Task: estimate the DFT-r2SCAN result for the 36 In atoms in a-In–Ga–Zn–O with cation ratio In:Ga:Zn = 3:1:2 (melt-quench model no. 6, without defects) (remark: not checked against measurements; a learned potential made the glass).
Answer: mean initial-state ΔEB(In 1s) for the 17 sites with In–O coordination number 5 (zero at the mean of all In sites) 0.12 eV and mean initial-state ΔEB(In 1s) for the 18 sites with In–O coordination number 6 (zero at the mean of all In sites) -0.12 eV

Task: estimate the DFT-r2SCAN result for the 18 In atoms in a-In–Ga–Zn–O with cation ratio In:Ga:Zn = 1:2:1 (melt-quench model no. 2, without defects) (remark: not checked against measurements; a learned potential made the glass).
Answer: mean initial-state ΔEB(In 1s) for the 10 sites with In–O coordination number 5 (zero at the mean of all In sites) 0.07 eV and mean initial-state ΔEB(In 1s) for the 6 sites with In–O coordination number 6 (zero at the mean of all In sites) -0.10 eV

Task: estimate the DFT-r2SCAN result for the 24 In atoms in low-density amorphous InGaZnO4 (5.53 g/cm³) (melt-quench model no. 4, without defects) (remark: not checked against measurements; a learned potential made the glass).
Answer: mean initial-state ΔEB(In 1s) for the 16 sites with In–O coordination number 5 (zero at the mean of all In sites) -0.03 eV and mean initial-state ΔEB(In 1s) for the 8 sites with In–O coordination number 6 (zero at the mean of all In sites) 0.07 eV